Task: estimate the DFT-PBEsol result for Co incorporated on the Ca sublattice in CaF₂ [Fm-3m] (substitution level 1/8).
Answer: energy of substitution 7.61 eV

Q: What does DFT-PBEsol give for Ir incorporated on the In sublattice in chalcopyrite AgInS₂ [I-42d] (substitution level 1/8)?
A: The energy of substitution is 2.83 eV.